Calculated properties

formula	symmetry	theory	result
SrLaON	R3m	r2SCAN meta-GGA	2p-projected electron count per N site in the occupied bands 4.2; band center ε_2p − E_VBM of occupied N states -0.45 eV
CsNiUSe3	Cmcm	r²SCAN+rVV10	dNN(Ni–Se) 2.40 Å; dNN(U–Se) 2.79 Å; dNN(Cs–Se) 3.58 Å
Al1 Pd4 Sc5	P4/mmm	r2SCAN meta-GGA	atomic volume 18.2 Å^3/atom
Cr2 Ir1 Rh1	Pmm2	r2SCAN meta-GGA	mean Bader basin volume V_Bader of Cr 9.8 Å³; mean Bader basin volume V_Bader of Rh 16.2 Å³; mean Bader basin volume V_Bader of Ir 18.2 Å³
C2 Pd1 Ti3	P6₃/mmc	r2SCAN meta-GGA	position of the reflectivity dip 460 nm; reflectance at the local minimum of the reflection spectrum 43 %
Cr2 Cs1 O8 Pm1	P3̄m1	r2SCAN meta-GGA	electron effective mass in the ab plane 1.5 m0; electron effective mass me* along the c direction 4.6 m0
CaAgZn3	I4mm	r2SCAN meta-GGA	L* 93; colour parameter a* -2; colour coordinate b* 3; CIELAB chroma C* 4
ScPdGa	Pnma	r2SCAN meta-GGA	volume-normalised absorption cross-section of a small spherical particle in water over 400–700 nm 20 μm²/μm³; volume-normalised absorption cross-section of a small spherical particle in water over 700–1350 nm 7.2 μm²/μm³
Ti8Ir7Al15	Imm2	r2SCAN meta-GGA	density of states at the Fermi level with spin-orbit coupling 0.46 per eV per atom; atomization energy per atom with SOC 5.42 eV per atom
K2 O4 Pt1 Rb1	I4̄m2	r2SCAN meta-GGA	mean Bader basin volume V_Bader of Rb 23.4 Å³; mean Bader basin volume V_Bader of K 19.6 Å³; mean Bader basin volume V_Bader of Pt 20.4 Å³; mean Bader basin volume V_Bader of O 16.1 Å³
As1 Sb3 Te6	P2₁/m	r²SCAN+rVV10	elastic modulus c11 30.6 GPa; elastic modulus c12 15.1 GPa; elastic modulus c13 19.1 GPa; elastic modulus c22 65.3 GPa; elastic modulus c23 13.8 GPa; elastic modulus c33 29.0 GPa
In3 Y5	I4/mcm	r2SCAN meta-GGA	closest In–In contact distance 3.08 Å; closest Y–Y contact distance 3.08 Å; dNN(Y–In) 3.16 Å